DFT (PBEsol) predicts that AgLi2PS4 in I-42m has a bulk modulus B of 43 GPa.
DFT (PBEsol) predicts that MgN3O6Rb in R3 has a bulk modulus B of 33 GPa.
rVV10 gives AsBiSe3 in R3m a bulk modulus B of 41 GPa.
MACE-MPA-0 (machine-learned potential) predicts that Hf2Ti2Ru in R-3m has a bulk modulus B of 133 GPa.